Calculated properties

crystal, space group, method, result
CrMn5Ru2, "C2, #5", r2SCAN, resistivity times mean free path along worst axis 28.4 ×10⁻¹⁶ Ω m²
CaPdBi2, "P4/nmm, #129", r²SCAN+rVV10, resistivity times mean free path along worst axis 56.9 ×10⁻¹⁶ Ω m²
PaTcO5, "C2/c, #15", r2SCAN, resistivity times mean free path along worst axis 80.0 ×10⁻¹⁶ Ω m²; spin polarisation of current 100 %
CaScPd6, P4/mmm, r2SCAN, resistivity times mean free path along worst axis 13.1 ×10⁻¹⁶ Ω m²